Calculated properties

monoclinic CaBaI4 (C2/m); r²SCAN+rVV10; volume per atom: 45.8 Å³/atom
orthorhombic MnBe2I6 (Ibam); r²SCAN+U+rVV10; volume per atom: 36.4 Å³/atom